First-principles data

According to r2SCAN+rVV10, Fd-3m LaNi2(111) on Pm-3m PdCu3(111) has an interface separation energy of 2.89 J/m², a shortest film–substrate distance of 2.51 angstrom and a ΔΦ (LaNi$_2$ relative to PdCu$_3$) of -1.52 eV. According to r2SCAN+rVV10, orthorhombic InS(100) on top of anosovite-type Ta$_3$N$_5$(001) has an interface separation energy of 0.40 J/m², a shortest film–substrate distance of 2.61 angstrom and an interfacial dipole shift of 0.38 eV. At the r2SCAN+rVV10 level, monoclinic TaSb$_2$(20$\bar{1}$) on top of orthorhombic ZnAs(001) (remark: this method failed a lab check: work of separation) shows an interface separation energy of 0.91 J/m². According to r2SCAN+rVV10, hexagonal MoP(10$\bar{1}$0) on top of cubic GaN(100) (remark: this method failed a lab check: work of separation) has an interface separation energy of 3.52 J/m².